| crystal | case | functional | remark | d_min(Hf–O) [Å] | longest Hf–O bond [Å] | d(Hf–N_ads) [Å] |
|---|---|---|---|---|---|---|
| hydroxylated monoclinic HfO2(-111), with 2.3 terminal OH and 2.3 bridging OH per nm² | surface Hf atom (bonded to 6 O, and to N of the adsorbate; 1.8 Å below the adsorbate-free surface's top heavy atom; one of 2 alike) beside reacted Zr(NMe2)4 (split into C6H18N3Zr (on Hf and O) and C2H7N (with H from the slab, with no bond to the surface)), coverage 0.76 per nm² | r2SCAN+rVV10 | other products may be lower | 2.09 | 2.28 | 2.35 |